compound & symmetry & functional & remark & result \\
\hline
Au2CuTi & #59 & r2SCAN meta-GGA & - & states at Fermi level with spin-orbit coupling 0.56 per eV per atom \\
C28H30N4O2S2 & #2 & r2SCAN+rVV10 & - & energy above hull 159 meV/atom; cohesive energy 4.92 eV/atom; density 1.43 g/cm³ \\
GaZnScSi & #47 & r2SCAN meta-GGA & - & colour CIELAB (L*) 85; colour CIELAB (a*) -1; colour CIELAB (b*) 1; colour CIELAB (C*) 2 \\
Cs8BeZr6Br20 & Fm-3m & r2SCAN+rVV10 & - & field gradient's asymmetry (Zr) 0.00; quadrupole coupling size (Zr) 47.7 MHz; highest NQR line (Zr) 14.3 MHz \\
PtBa5Sb2 & #62 & r2SCAN+rVV10 & - & net spin moment (with spin-orbit coupling) 0.26 μB per formula unit \\
Li2RhGe2 & R-3m & r2SCAN meta-GGA & - & resistivity times mean free path along worst axis 14.9 ×10⁻¹⁶ Ω m² \\
TaCuSi & Pnma & r2SCAN meta-GGA & - & interband ε2 (0.5 eV) 71; interband ε2 (0.75 eV) 51; interband ε2 (1 eV) 34; interband ε2 (1.25 eV) 28; interband ε2 (1.5 eV) 23; interband ε2 (2 eV) 16 \\
Sr2MgIn3 & Cm & r2SCAN meta-GGA & - & formation energy -0.52 eV/atom \\
Tb3Sm5N8 & #166 & r2SCAN shifted to the HSE06 gap & 4f levels left out & calculated onset above band gap 0.15 eV; onset of direct absorption at 10 per μm 0.99 eV; direct absorption at 589 nm 23 per μm; efficiency of an ideal solar cell 0.5 μm thick by direct absorption 20.4 % \\
C10H10N2O & #2 & r2SCAN+rVV10 shifted to the HSE06 gap & - & refractive index at 589 nm (at 27° from b) 1.55; refractive index at 589 nm (at 29° from a) 1.89; refractive index at 589 nm (at 31° from c) 2.28 \\
Ga2PdLa & #65 & r2SCAN meta-GGA & - & field gradient Vzz (La) 4.02 ×10²¹ V/m²; field gradient's asymmetry (La) 0.16; quadrupole coupling size (La) 20.0 MHz; highest NQR line (La) 4.28 MHz; field gradient Vzz (Pd) -5.76 ×10²¹ V/m²; field gradient's asymmetry (Pd) 0.15 \\
Pt3Pd3Hf2 & #47 & r2SCAN meta-GGA & - & bulk modulus 223 GPa \\